DFT results

substitutional O at the Ni site 3.8 Å below the Si-terminated NiSi2(111) surface, oxygen relaxes away from the ideal site
functional: r2SCAN+rVV10 on rescaled rev-vdW-DF2 geometries
remark: the same calculation in rev-vdW-DF2 missed its lab check on pure metals
substitution energy (O taken from gaseous H2O minus H2, Ni returned to ferromagnetic solid Ni): 2.60 eV